First-principles data

Mo4Fe in I4/m by GGA-PBEsol → net spin moment 0.47 μB per atom
ordered Ge0.375Sn0.375Si0.25 in Cm, (001) in-plane biaxial strain of +0.5% by GLLB-SC → calculated energy gap 0.29 eV
HfTiIr2Co2Ga2 in P-4m2 by HISS → electronic density of states near the Fermi level (within about 0.2 eV) 0.202 states/eV per atom, DOS spin polarization near E_F 99.89 %, maximum site-projected spin moment 1.634 μB
Ba2MnCrO6 in Fm-3m, at 10 GPa by r2SCAN-L → electronic density of states near the Fermi level (within about 0.2 eV) 0.564 states/eV per atom, DOS spin polarization near E_F 99.99 %, maximum site-projected spin moment 2.499 μB
CdI2-type NiO2, [11-20], [1-100] shear strain component = +1.12% by HSE06+D3 (remark: doubtful) → harmonic average of the effective mass of holes over crystal directions 1.883 m₀
TaTcIrIn in P4_2/mmc by LAK → calculated energy gap 0.00 eV
Pd2CuSn in P4/mmm by optB88-vdW → c13 124.1 GPa, c33 181.1 GPa, c44 50.63 GPa, Poisson's ratio from the Hill-averaged bulk and shear moduli 0.366, polycrystalline longitudinal sound velocity 4.341 km/s, S-wave velocity of the polycrystalline material 1.996 km/s
TlNO2 in P3_121, (0001) in-plane biaxial strain of +1.2% by r²SCAN → calculated min. direct gap 1.925 eV
BiSbO4 in Cmmm by CHGNet 0.3.0 (machine-learned potential) → Hill shear modulus 36.26 GPa, Hill Young's modulus E_H 99.59 GPa, Poisson's ratio from the Hill-averaged bulk and shear moduli 0.373, polycrystalline longitudinal sound velocity 4.910 km/s, S-wave velocity of the polycrystalline material 2.209 km/s, elastic Debye temperature θ_D 302.8 K
Pb2GeSe4 in P2_1/m by GGA-PBEsol (remark: doubtful) → harmonic average of the effective mass of holes over crystal directions 0.440 m₀
V3Ru2Fe2 in C2/m, 120° magnetic spiral by GGA-PBEsol → net spin moment 0.00 μB per atom
CoCuO4 in I4_1md by DFT-LDA → net spin moment 0.31 μB per atom
MgPo in F-43m by GGA-PBEsol → ΔE_f -0.55 eV/atom
Ag3Sn in Imm2 by SCAN → electronic density of states near the Fermi level (within about 0.2 eV) 0.271 states/eV per atom, mean magnitude of the group velocity on the Fermi surface 10.44 10⁵ m/s
Ba2La2Cu2Se3S3 in Pm, (001) in-plane biaxial strain of +1.5% by r²SCAN → calculated min. direct gap 1.142 eV
Li2Se2BiPS2 in Pm by HSE → calculated min. direct gap 0.304 eV